First-principles data

Compound & Symmetry & Method & Remark & Energy of mixing from InGaAs2 and AlGaAs2 in the R3m structure [meV/atom] \\
\hline
ordered Al$_{0.25}$In$_{0.25}$Ga$_{0.5}$As & Pm & DFT (PBEsol) & - & 3.992 \\
ordered Al$_{0.125}$In$_{0.375}$Ga$_{0.5}$As & R3m & DFT (PBE) & doubtful: it includes the strain energy of another functional's geometry & 3.560 \\